Simulation summary

r2SCAN run on orthorhombic VNiP (Pnma, orthorhombic) finished: largest atomic moment = 1.28 μB, magnetisation = 0.00 T, size of the spin polarisation at Fermi level = 0.0 %, lead of parallel spins over the best other order = -39 meV per magnetic atom
r2SCAN+U run on monoclinic MnFeO3 (C2/m, monoclinic) finished: net moment = 0.00 μB per atom
PBE run on hexagonal Ca2Pd9B6 (P6/mmm, hexagonal) finished: net moment = 0.00 μB per atom
r2SCAN run on tetragonal LiCo2S2 (P4mm, tetragonal) finished: calculated band gap = 0.00 eV
r2SCAN fit to orders, Monte Carlo run on orthorhombic Sr3V2H2O5 (Immm, orthorhombic) finished: Néel temperature by the fit to orders = 251 K
r2SCAN run on Hf3Ir2Pt7 (P4/mmm) finished: energy of formation = -1.07 eV per atom
r2SCAN run on trigonal FeBeSi (P3212, trigonal) finished: net moment = 0.00 μB per atom
r2SCANh run on monoclinic LiBaTaSe4 (P2/m, monoclinic) finished: calculated least direct gap = 0.73 eV, density = 5.40 g/cm³, energy above competing phases = 136 meV/atom